HSE06 gives YAl$_{5}$N$_{6}$ (P2/m) a computed band gap of 3.14 eV.
rev-vdW-DF2 gives a sheet of PbGeCTe (P3m1) (2 layers) a computed band gap of 0.00 eV.
HSE06@PBE gives an isolated sheet of α-magnesium chloride (2-layer-thick film) a computed band gap of 7.31 eV. When bulk MgCl2 (R-3m) is measured, the band gap is 9.2 eV.
HSE06 gives zinc-blende hafnium carbide a computed band gap of 1.01 eV.